Simulation summary

- MoCoZn2 (P4mm): DFT-r2SCAN spectral reflectance R(λ) at 450 nm 57 %, spectral reflectance R(λ) at 550 nm 57 %, spectral reflectance R(λ) at 633 nm 58 %, spectral reflectance R(λ) at 650 nm 58 %
- MgAl$_{11}$ (P6/mmm): DFT-r2SCAN absorption cross section per unit volume of a small sphere in water from 400 to 700 nm 2.2 μm²/μm³, absorption cross section per unit volume of a small sphere in water from 700 to 1350 nm 0.59 μm²/μm³
- C$_{18}$H$_{14}$ClNO$_{3}$ (P2$_{1}$): DFT-HSE06 calculated E$_{g}$^dir 4.38 eV, calculated band gap with SOC 4.36 eV
- CALGO (I4mm): DFT-r2SCAN antiferromagnetic ordering temperature 1.0 K, mean-field ordering temperature 3.3 K, Weiss temperature θ$_{W}$ -5.3 K, bandwidth of spin-wave excitations 0.25 meV, maximum magnon velocity v$_{max}$ 0.091 km s⁻¹
- C8H16MnN8O6 (P21/c): r²SCAN+rVV10 E$_{form}$ -0.5 eV/atom
- C6H2Br2ClF (P21/c): r²SCAN+rVV10 shifted to the HSE06 gap energy at which direct absorption first reaches 1 per micrometre 4.82 eV, calculated blueshift of the absorption onset from the bandgap 0.15 eV, energy at which direct absorption first reaches 10 per micrometre 4.89 eV, coefficient of direct absorption for 589 nm light 0.00 per μm, theoretical maximum power conversion efficiency of a 0.5 μm thick solar cell from direct absorption 0.0 %
- CH4FrN3 (Pnma): r²SCAN+rVV10 V/N 11 Å³ per atom
- SrCa$_{2}$Ti$_{2}$O$_{7}$ (I4/mmm): DFT-HSE06 calculated band gap 3.4 eV